Calculated properties

crystal; symmetry; case; functional; result
SnZrS2Se2; P-3m1; antimony substitutional on tin, substituted fraction x = 1/4; rVV10; substitution energy 0.91 eV
NbMo4; I4/m; Ta substituting for Nb, 1 in 5; HSE06; density of states within about 0.4 eV of the Fermi level 0.417 states/eV per atom